Y at the coincidence interface of Cu(111) with Ru(0001), substituting on the most compressed Cu site, one solute atom per 0.72 nm², matched at 13:12 surface cells, rotated by 16.1°, Ru strained by -2.7% and -2.7% / DFT (r2SCAN) (remark: not checked against measurements; an idealized interface, with no sites tried inside the Ru) / solute binding energy relative to a substitutional site in bulk Cu, negative if bound 0.09 eV
gaseous InBr3(CO), name: tribromo(carbonyl)indium / G0W0@ωB97X-D3(BJ)//ωB97X-D3(BJ) (remark: not checked against measurements) / BE of occupied level 2 (levels counted from the highest, degeneracies grouped) 10.9 eV / BE of occupied level 3 (levels counted from the highest, degeneracies grouped) 11.2 eV / BE of occupied level 4 (levels counted from the highest, degeneracies grouped) 12.1 eV / BE of occupied level 5 (levels counted from the highest, degeneracies grouped) 14.0 eV / BE of occupied level 6 (levels counted from the highest, degeneracies grouped) 16.6 eV / BE of occupied level 7 (levels counted from the highest, degeneracies grouped) 18.3 eV
RuO(cymene) adsorbed on Ru(10-15) precovered with 8.9 O per nm², 1.69 nm² cell, cymene: p-cymene / rev-vdW-DF2 (remark: the layer rearranges into a higher form than its reference, and a lower one may exist; the layer has a lower arrangement that the search missed; the search may have missed a lower arrangement of the layer) / shortest Ru(adsorbate)–Ru(surface) bond length 2.69 Å / nearest surface Ru distance from adsorbate O 2.02 Å / r_max(Ru–C), adsorbate-internal bonds 2.36 Å / longest C–C bond in the adsorbed species 1.53 Å / r(Ru–O) within the adsorbate 2.01 Å
α-gallium(III) nitride, S_N-V_Ga, charge +1, spin 3/2, about C3v symmetry, nucleus: Ga with 4 N at 1.93 to 1.94 Å, 1.93 Å from the atom with the most spin, mean of 6 alike / hybrid DFT (HSE06) (remark: the ground state is unsure; the isotropic part lacks core polarization) / ⁶⁹Ga principal hyperfine coupling constant (smallest in magnitude) -34.3 MHz / ⁶⁹Ga principal hyperfine coupling constant (second largest in magnitude) -35.1 MHz / principal value of A(⁶⁹Ga) with the greatest magnitude -35.5 MHz
AlN(101̄0) facet whose top Al atoms each carry one NH₂ and whose top N atoms each carry one H, etch step *Al + *NH + HF(g) + NH3(g) → *Al-F + *NH-H + NH3(g) (HF splitting its H-F bond over Al and NH, with NH3 as the proton's relay), lateral cell size: 0.93 nm² / rev-vdW-DF2//r2SCAN+rVV10 (remark: not checked against measurements; other bonds change too) / relative energy of the separated products (separated reactants = 0) -0.65 eV / relative energy of the adsorbed product state (separated reactants = 0) -1.28 eV / energy required to desorb the volatile reaction product 0.63 eV
gas-phase protolytic ligand exchange between ZrF₄ and (CH₃)₂NNH₂ forming Zr(CH₃N(CH₃)NH)F₃ and HF / r2SCAN-D4 on a saddle from the learned potential OrbMol-v2 (remark: not checked against measurements; DFT didn't confirm this saddle) / singlet transition-state energy without ZPE relative to the free reactants 23.1 kJ mol⁻¹
beta-gallia, Ca_Ga-Li_Ga, charge 0, spin 1/2, on the Ga site with 4 O at a mean 1.84 Å and the Ga site with 6 O at a mean 2.00 Å, about C1 symmetry, nucleus: Ca with 6 O at 2.15 to 2.44 Å, part of the defect, 2.43 Å from the atom with the most spin / hybrid DFT (HSE06) / ⁴³Ca quadrupolar coupling constant C_Q -5.46 MHz / asymmetry parameter η 0.42 / Voronoi spin population of the atom 0.001 electrons
hafnium mononitride [Fm3̄m, #225], dissolved Rh, chemical potentials bounded by the elemental phases or spontaneous vacancy formation, competing compounds not considered / optB86b-vdW on r2SCAN geometries (remark: the same calculation in r2SCAN missed its lab check) / Q (V_Hf mechanism, equilibrium, Hf-rich, from the most stable site) 5.32 eV / activation energy for N-vacancy-mediated diffusion at equilibrium under Hf-rich conditions, referenced to the most stable site 3.29 eV / activation energy for Hf-vacancy-mediated diffusion at equilibrium under N-rich conditions, referenced to the most stable site 2.83 eV / Q (V_N mechanism, equilibrium, N-rich, from the most stable site) 7.43 eV
the reaction Rh(EtCp)(cod)* + O* → Rh(EtCp)* + cyclo[CH(O)CH2CH2CHCHCH2CH2CH]* on Rh(100), cod: 1,5-cyclooctadiene / harmonic transition-state theory on r2SCAN+rVV10//rev-vdW-DF2 (remark: the same calculation in rev-vdW-DF2 missed its lab check on barriers; only an estimate, as no saddle converged) / log10 k_b (s⁻¹ per site, unit coverages) at 300 °C -30.6
amorphous SiO2 on amorphous InGaZnO4 (model 2), added N atom (bonded to 2 Si at 1.67 to 1.69 Å and 1 In at 2.13 Å; 1.7 Å into the amorphous SiO2 from the interface) at an O vacancy with added N (charge -1; 1.7 Å into the amorphous SiO2 from the interface) in a stack / hybrid DFT (HSE06) (remark: one small model of the interface) / net charge on N from ground-state IAO population analysis -1.16 e
bilayer of GaSe-type Ga2SSe (S-Ga-Ga-Se from the bottom) on ZrS2 in AbC AbbA stacking, sites labeled bottom to top, uppercase for anions and lowercase for cations, strained to the same lattice parameter / optB86b-vdW (remark: not checked against measurements) / VBM relative to the vacuum level above -5.942 eV / CBM vs. vacuum (top surface) -5.164 eV
an O vacancy holding one H in amorphous In-Sn oxide (In:Sn = 5:1), mean over sites / DD-PBE0 + transition-state theory with r2SCAN prefactors (remark: a learned potential made the glass; not checked against measurements; in r2SCAN it would probably ionise first at some sites) / log10(rate/s⁻¹) at T = 100 °C, hydroxyl formation from H bound to metal, lowest-barrier hop, defect charge +1 -1.7 / log10(rate/s⁻¹) at T = 250 °C, hydroxyl formation from H bound to metal, lowest-barrier hop, defect charge +1 2.6 / log10(rate/s⁻¹) at T = 400 °C, hydroxyl formation from H bound to metal, lowest-barrier hop, defect charge +1 5.0
bimolecular gas-phase exchange WH(O)Cl₃ + SiH₄ → WH₂(O)Cl₂ + SiH₃Cl / ωB97X-D3(BJ) / length of the newly formed W–H bond in the first product 1.68 Å / first-product Mayer bond order for the newly created W–H bond 0.92 / Hirshfeld charge of W in the first product 0.60 e / new Si–Cl bond length in the second product 2.05 Å / MBO of the newly formed Si–Cl bond in product 2 1.13 / Hirshfeld charge of the silicon atom in the second product 0.34 e
amorphous HfO₂ surface at a coverage of 6.7 F atoms per nm², surface Hf atom (bonded to 3 O and 3 F; 2.7 Å below the adsorbate-free surface's top heavy atom) beside intact adsorbed H2O2, at a coverage of 0.84/nm² / HSE06 ΔSCF on r2SCAN+rVV10 geometries (remark: its lab check passed, but had no case like this; one small patch, and a learned potential made the glass; the surface is metastable, as it has a lower form; a bond of the surface opens; less sure for a transition metal in a compound) / Hf 4f7/2 CLS relative to the substrate component 0.92 eV
reaction Ta((CH3)3CN)(HN(CH3)2)(N(CH3)2)N* → Ta((CH3)3CN)(N(CH3)2)N* + HN(CH3)2* on N-terminated ε-TaN(10-11) / RPBE//rev-vdW-DF2 / reaction barrier measured from the adsorbed reactant 0.37 eV
ordered Hf₀.₅Zr₀.₅O₂ [Pc, #7], V_O-V_O, on the O site with 2 Hf + 1 Zr neighbours at a mean 2.11 Å and the O site with 2 Hf + 2 Zr neighbours at a mean 2.19 Å, net spin 0 μB at charge +2 and 1 μB at charge +1 / DD-r2SCAN (remark: a lower electronic state was found; such values missed their lab check) / full width at half maximum of the emission band at 0 K for electron capture at charge +2 0.49 eV
low quartz (silicon dioxide), Ge_Si-S_O, q = -1, S = 1/2, approximately C1 symmetry / PBEsol on HSE06 geometries (remark: a lower, rearranged state exists) / total net spin on germanium atoms 0.37 electrons / total net spin on oxygen atoms 0.30 electrons / total net spin on sulfur atoms 0.30 electrons / total net spin on silicon atoms 0.03 electrons
zinc blende Si₀.₅Ge₀.₅ [F4̄3m, #216], Cu_Si defect, ordered compound, not a random alloy, M_tot(q = -1) = 0 μB, M_tot(q = -2) = 1 μB / HISS (remark: the spin is unsure; such values missed their lab check) / Franck–Condon energy E_FC in final charge state -1, from the ground-state geometry of initial charge state -2 0.10 eV / Huang–Rhys factor S for relaxation in charge state -1 from the geometry of charge state -2 5.9 / energy of the effective phonon mode at charge -1, 1D configuration coordinate for the -1/-2 transition 17 meV / Franck–Condon energy E_FC in final charge state -2, from the ground-state geometry of initial charge state -1 0.10 eV / Huang–Rhys factor S for relaxation in charge state -2 from the geometry of charge state -1 5.9 / energy of the effective phonon mode at charge -2, 1D configuration coordinate for the -1/-2 transition 16 meV
antipolar orthorhombic (Pbca) Hf₀.₅Zr₀.₅O₂ doped with 6.25 cat.% Ag, charge-compensated by oxygen vacancies on 4.69% of the O sites, zero stress, one Hf₁₅Zr₁₅Ag₂O₆₁ special quasirandom structure (SQS) / HSE06 on r2SCAN+rVV10 geometries (remark: not checked against measurements) / calculated bandgap energy (counting any defect levels) 4.05 eV
regular Si-Si bond near the SiO₂/Si₀.₅Ge₀.₅(001) interface with Si₀.₅Ge₀.₅ strained to Si, 1.6 Å into the Si0.5Ge0.5 from interface 1, total charge 0, reaction: Si-Si + NH3 → Si-NH2 + H-Si / HSE06 + transition-state theory with a kT/h prefactor (remark: one path at one site in one model; the bonds that change differ from those named; an end point may not be fully relaxed; not checked against measurements) / log10 k_r (s⁻¹, ZPE-corrected, T = 125 °C) -7.7 / log10 k_r (s⁻¹, ZPE-corrected, T = 400 °C) 0.9
the gas-phase dissociation BMe2(SiMe3) → BMe(SiMe3) + CH3 / PBE0-D3(BJ)//ωB97X-D3(BJ) (remark: not checked against measurements) / BDE at 0 K 4.13 eV
H_i near the SiO₂/GaN interfaces (polar faces of GaN), site in GaN, distance to interface 1 = 1.2 Å, GaN(0001) of Ga polarity next to SiO₂, q = +1: bound to 1 N, q = -1: bound to 1 Ga / hybrid DFT (HSE06) (remark: one site in one model; its depth differs with its charge; this method missed its lab check; includes rebonding) / ΔQ (+1/-1) 12.7 amu^½ Å
orthorhombic-phase (100) Hf₀.₅Zr₀.₅O₂ on top of a-SiO₂, O atom (bonded to 2 Si at 1.69 to 1.74 Å, 1 Hf at 2.58 Å and 1 Zr at 2.61 Å; 3.3 Å from the defect's centre; 0.3 Å into the amorphous SiO2 from the interface) at an O vacancy with added Cl (charge +3; 0.5 Å into the amorphous SiO2 from the interface) in a stack / r2SCAN ΔSCF on HSE06 geometries (remark: atoms' shifts narrowly missed their lab check; one small model of the interface; the alloy is an ordered stand-in; includes this model's interface dipole) / O 1s core-level binding-energy shift relative to the mean line inside the defect-free orthorhombic Hf₀.₅Zr₀.₅O₂ 3.15 eV
reaction of HF with Si(OH)₂F–OSi(OH)₃ (model compound for SiO₂) that cleaves the Si–O linkage in aqueous solution, 1 extra explicit H2O, 1 M etchant, associative mechanism / LC-ωPBE-D3(BJ)/SMD//B3LYP-D4 (remark: this method missed its lab check) / ΔG(isolated reactants → Si–O cleavage TS4) at 25 °C 39.6 kJ mol⁻¹ / relative free energy of the product complex (PC) at 25 °C, with the sum of the isolated reactants set to zero 17.4 kJ mol⁻¹
phosphorus diffusion in the Cu lattice / DFT-PBEsol (remark: the same calculation in r2SCAN missed its lab check) / energy difference between substitutional P and the most stable state of P there 0.00 eV / relative stability of the P_Cu–V_Cu pair (energy above the most stable P state there) 1.01 eV / relative stability of the P interstitial/interstitialcy (energy above the lowest-energy P state there) 2.41 eV
reaction of HF with Ge(OH)₃–OGe(OH)₃ (model compound for GeO₂) that cleaves the Ge–O linkage in aqueous solution, 1 extra explicit H2O, 1 M etchant, associative mechanism / r2SCAN-D4/SMD//B3LYP-D4 (remark: this method missed its lab check; in ωB97M-V/SMD it lies below a neighboring minimum, so is no barrier from that side) / G(TS2) − G(separated reactants) for H transfer at 25 °C 2.7 kJ mol⁻¹
initially bare Si(111), with adatoms and rest atoms (2×2), after adsorbing 10.4 Br per nm², 1.53 nm² cell / r2SCAN+rVV10 (remark: a rebuilt layer, which a real surface needn't reach; this method missed its lab check on level shifts) / shift of the vacuum level from the unmodified surface, relative to the potential deep in the slab 0.78 eV
bare Pt(111) surface, surface Pt atom (bonded to 9 Pt, and to N and Hf of the adsorbate; 0.3 Å above the adsorbate-free surface's top heavy atom) beside the adsorbed product of the step Hf(NMe2)4 → Hf(NMe2)3* + NMe2*, at a coverage of 0.94/nm² / PBEsol ΔSCF on r2SCAN+rVV10 geometries (remark: its lab check passed, but had no case like this; the program warned about the relaxation's electronic state; the product may have lower forms) / Pt 4f7/2 core-level binding energy relative to E_F (calibrated against one experimental peak) 71.27 eV / Pt 4f7/2 CLS relative to the substrate component 0.21 eV
gas-phase protolysis MoCp2Cl2 + HCOOH → Mo(HCOO)Cp2Cl + HCl / transition-state theory with Eckart tunneling on ωB97M-V//ωB97X-D3(BJ) (remark: this method missed its lab check on rates; spin-contaminated) / high-pressure-limit log₁₀(reaction efficiency per collision) at 100 °C -16.7 / high-pressure-limit log₁₀(reaction efficiency per collision) at 200 °C -14.4 / high-pressure-limit log₁₀(reaction efficiency per collision) at 300 °C -12.9 / high-pressure-limit log₁₀(reaction efficiency per collision) at 400 °C -11.9
wurtzite ZnO [P63mc], Mo on Zn's site, charge +3, spin 1/2, about Cs symmetry, nucleus: O with 3 Zn at 1.95 to 1.98 Å and 1 Mo at 2.16 Å, 2.16 Å from the atom with the most spin / DD-PBE0 on HSE06 geometries / isotropic hyperfine parameter a for ¹⁷O 2.35 MHz / electron–nuclear dipolar coupling constant T for ¹⁷O (A∥ = A_iso + 2T) -1.86 MHz / Voronoi spin population of the atom 0.016 electrons
bare Mo(110) surface, O atom (bonded to C) of intact adsorbed Co(CO)3(NO), at a coverage of 0.89/nm² / RPBE ΔSCF on r2SCAN+rVV10 geometries (remark: its lab check passed, but had no case like this; a charge-transfer final state, so the main line may lie higher) / O 1s core-level binding energy relative to E_F (calibrated against one experimental peak) 532.37 eV
Sc atom inserted into amorphous Si₂N₂O, cell average, taking the minimum-energy configuration from each cell / r2SCAN+rVV10 on r2SCAN geometries (remark: not checked against measurements; a learned potential made the glass; the guest binds to a flaw of the glass in some cells) / (+3/+1) charge transition level above the VBM 0.52 eV